Computed values

hexagonal SnNi5 (P-62m, hexagonal) / PBEsol / crystallographic density D_x 9.721 g/cm³ / average nearest-neighbor distance 2.502 angstrom / a-axis length 4.432 angstrom / c-axis lattice parameter 4.138 angstrom / average of the 12 shortest interatomic distances from the Sn site 2.581 angstrom
orthorhombic TaNbN2 (Imm2, orthorhombic), +0.8% biaxial strain in the (001) plane / PBEsol / volume per atom 10.8 Å³ per atom
trigonal FePbTeO6 (P312, trigonal) / r²SCAN / a-axis length 5.080 angstrom / c-axis lattice parameter 5.405 angstrom / crystallographic density D_x 6.690 g/cm³ / average nearest-neighbor distance 1.966 angstrom
orthorhombic Ge4SSeTe2 (Cmmm, orthorhombic) / PET-OMAD-S (machine-learned potential) / B_0 60 GPa
monoclinic La4PdO7 (C2/m, monoclinic), -1.5% uniaxial strain along [100] / HSE06 / calculated direct gap E_g,dir 2.451 eV
monoclinic WMo2CrC4 (Cm, monoclinic) / SCAN+rVV10 / calculated VBM–CBM gap 0.00 eV
rhombohedral SnPb4S5 (R-3m, rhombohedral) / PBEsol / volume per atom 25.3 Å³ per atom
tetragonal VMnGa (I4mm, tetragonal) / WC (remark: doubtful: it includes the strain energy of another functional's geometry) / E_form -0.24 eV per atom
trigonal TiMo2Se6 (P3m1, trigonal) / rev-vdW-DF2 / DOS near E_F (about ±0.2 eV) 0.192 states/eV per atom
monoclinic Ag2Ta2Se5S (Cm, monoclinic), -2% uniaxial strain along [010] / PBEsol / volume per atom 20.0 Å³ per atom
Ge3Sn3Si2 (Cm), +1.5% biaxial strain in the (001) plane, other dimensions held / PBEsol / strain energy E_s 4.539 meV/atom / average in-plane stress (tensile positive) 1.926 GPa
orthorhombic Sr4PdAu3 (Pmm2, orthorhombic), +1.5% uniaxial strain along [001], other dimensions held / r²SCAN / average nearest-neighbor distance 3.083 angstrom / minimum distance from Au to its nearest neighbors 2.882 angstrom / maximum first-shell bond length around gold 3.404 angstrom